DFT results

- NaNiTiF7 (space group Imma), element: Na: DFT-r2SCAN mean binding energy of the Na 5.93 eV per atom, mean voltage for removing all the Na 5.93 V, swelling with the Na, against the emptied crystal 17.4 %, energy above rivals with all the Na removed 56 meV per atom, specific energy as a cathode for Na 605 Wh/kg
- NaYNiRuO6 (space group P21), element: Na: r²SCAN+U mean binding energy of the Na 3.69 eV per atom, mean voltage for removing all the Na 3.69 V, swelling with the Na, against the emptied crystal 4.1 %, energy above rivals with all the Na removed 66 meV per atom, largest strain on taking out all its Na 3.5 %